α-Al2O3 (R-3c), Al-site vacancy (VAl), charge +1, spin 1, about C1 symmetry, nucleus: Al with 6 O at 1.84 to 1.96 Å, 1.91 Å from the atom with the most spin by r2SCAN on HSE06 geometries (remark: the state is in doubt; the isotropic part lacks core polarization) => isotropic ²⁷Al hyperfine coupling a -9.10 MHz, axial ²⁷Al hyperfine coupling b (A∥ = a + 2b) 0.56 MHz